Computed values

When a shorted ZrO2-based FeCAP (Pca21 phase, (111) orientation) with VN(111) electrodes terminated by nitrogen (6 cation monolayers, rocksalt VN epitaxially strained to the ferroelectric, atomically sharp interfaces, monodomain, P referenced to the Fm-3m fluorite phase) is calculated with r²SCAN+rVV10 (remark: not checked against measurements; the electrode is strained by up to 6.5%; an electrode reconstructed), the out-of-plane electric field in the film (negative if it opposes the polarization) is 2.4 MV/cm. When loss of one Br atom from adsorbed SiBr3Cl to the surface, forming SiBr2Cl* and Br*, on Si-terminated MoSi2(112) in the tetragonal phase is calculated with optB88-vdW//rev-vdW-DF2 (remark: the same calculation in rev-vdW-DF2 missed its lab check), the activation barrier from the adsorbed reactant is 0.40 eV and the energy of the transition state relative to the gas-phase reactant is -0.24 eV.